DFT results

When strontium orthogermanate (Sr2GeO4) (space group P21/m) is calculated with r²SCAN (remark: without LO-TO splitting), the highest optical phonon frequency at Γ is 748 cm⁻¹.